gaseous HfCl(OMe)2, name: chlorodimethoxohafnium | binary-encounter-Bethe (BEB) theory on Hartree-Fock orbitals with an ωB97M-V threshold (remark: not checked against measurements; Hartree-Fock's electronic state may differ from DFT's) | total electron impact ionisation cross-section at 50 eV 14.6 Å² | total electron impact ionisation cross-section at 70 eV 15.7 Å² | total electron impact ionisation cross-section at 100 eV 15.4 Å² | total electron impact ionisation cross-section at 200 eV 12.5 Å² | total electron impact ionisation cross-section at 500 eV 7.46 Å² | total electron impact ionisation cross-section at 1000 eV 4.55 Å²
gaseous CuCp(C2Me2), name: (2-butyne)(cyclopentadienyl)copper | binary-encounter-Bethe (BEB) theory on Hartree-Fock orbitals with an ωB97M-V threshold (remark: not checked against measurements; Hartree-Fock's electronic state may differ from DFT's) | total electron impact ionisation cross-section at 50 eV 20.3 Å² | total electron impact ionisation cross-section at 70 eV 22.1 Å² | total electron impact ionisation cross-section at 100 eV 22.1 Å² | total electron impact ionisation cross-section at 200 eV 18.5 Å² | total electron impact ionisation cross-section at 500 eV 11.6 Å² | total electron impact ionisation cross-section at 1000 eV 7.20 Å²